First-principles data

[rev-vdW-DF2] reaction Ir(cyclo[CCH2CH2CHCHCH2CH2CH])(Cp)* → Ir(Cp)* + cyclo[CCH2CH2CHCHCH2CH2CH]* on Ir(100) (remark: the saddle is mainly another motion than the bond's breaking; further bonds break past the saddle): Ir-C bond length in the transition state (breaking bond) = 3.12 Å, abs(ν_imag) at the TS, rigid slab = 49 1/cm, net adsorbate charge at the transition state from Bader analysis = -0.29 e, zero-point energy contribution to the forward activation barrier = -0.11 eV